Simulation summary

A Ga atom (bonded to 4 O at 1.80 to 1.88 Å) in InGaZnO4 (amorphous, quench rate = 270 K/ps) (defect-free, quenched sample 5) was studied in HSE06 on r2SCAN geometries (remark: such values missed their lab check; a learned potential made the glass), where its ⁷¹Ga QCC (C_Q) equals 14.6 MHz.